Ba1 O3 Sr2 in Immm / r²SCAN (remark: doubtful) / hole eff. mass (directional harmonic avg.): 1.392 m₀
Mg1 S5 Se3 Zn7 in P3m1 / r²SCAN / hole eff. mass (directional harmonic avg.): 0.451 m₀
Mg3Mn2HgS6 in P3m1 / PBEsol (remark: not the ground state) / hole eff. mass (directional harmonic avg.): 0.567 m₀ / modulus of rigidity (Hill average): 15.89 GPa / Hill-averaged Young's modulus: 43.84 GPa / second-order elastic constant C<sub>11</sub>: 85.14 GPa / second-order elastic constant C<sub>12</sub>: 53.98 GPa / second-order elastic constant C<sub>13</sub>: 46.82 GPa
ZrTiSnS6 in P3m1 / vdW-DF3-opt1 / hole eff. mass (directional harmonic avg.): 0.847 m₀
Cd1 Rh1 Sc1 Zn3 in R3m / PBEsol / hole eff. mass (directional harmonic avg.): 0.149 m₀ / modulus of rigidity (Hill average): 70.76 GPa / Hill-averaged Young's modulus: 177.4 GPa / highest phonon frequency at q = 0 for the cell used in the calculation: 330.3 cm-1 / ν<sub>VRH</sub>: 0.254 / longitudinal wave speed c<sub>L</sub> in a polycrystal: 5.097 km s⁻¹
Fr2PIBr4 in I4mm / PBEsol / hole eff. mass (directional harmonic avg.): 1.930 m₀ / modulus of rigidity (Hill average): 5.70 GPa / Hill-averaged Young's modulus: 14.46 GPa / second-order elastic constant C<sub>11</sub>: 16.60 GPa / second-order elastic constant C<sub>12</sub>: 5.82 GPa / second-order elastic constant C<sub>13</sub>: 8.41 GPa
As1 K1 Li2 in R3m / LDA (remark: doubtful: the gap is so narrow that the bands may be inverted) / hole eff. mass (directional harmonic avg.): 0.494 m₀
Al2 As7 B3 Ga2 in I-4m2 / PBEsol / hole eff. mass (directional harmonic avg.): 0.188 m₀ / modulus of rigidity (Hill average): 58.39 GPa / Hill-averaged Young's modulus: 144.4 GPa / second-order elastic constant C<sub>11</sub>: 176.9 GPa / second-order elastic constant C<sub>12</sub>: 29.07 GPa
K2NaAu3C6 in C2/m / PBEsol / hole eff. mass (directional harmonic avg.): 0.742 m₀ / modulus of rigidity (Hill average): 20.14 GPa / Hill-averaged Young's modulus: 51.89 GPa / highest phonon frequency at q = 0 for the cell used in the calculation: 1990 cm-1 / alloy formation enthalpy from the P4/mmm parent compounds NaAuC<sub>2</sub> and KAuC<sub>2</sub>: 11.75 meV atom⁻¹ / ν<sub>VRH</sub>: 0.288
As1 P1 Ru1 in Pmn2<sub>1</sub> / optB88-vdW / hole eff. mass (directional harmonic avg.): 0.315 m₀
CsNCO in R3m / PBEsol (remark: doubtful) / hole eff. mass (directional harmonic avg.): 2.657 m₀
CaZnOTe in P63mc / LDA / hole eff. mass (directional harmonic avg.): 0.288 m₀